DFT results

## Zn2SiF8 (C2/m), (010) surface, 9.7 Å film
r2SCAN+D3(BJ) results
ionisation energy: 8.92 eV

## CaZn2Bi2 (P-3m1), (10-11)-oriented surface, slab thickness = 10.4 Å
PBEsol+D3(BJ) results
ionisation energy: 3.96 eV

## TiPtSe4, two-dimensional (2D) nanosheet
HSE results
ionisation energy: 5.81 eV

## RbK2Cl3 (Immm), (010)-oriented surface, slab thickness = 12.7 Å
DFT-LDA results
ionisation energy: 6.34 eV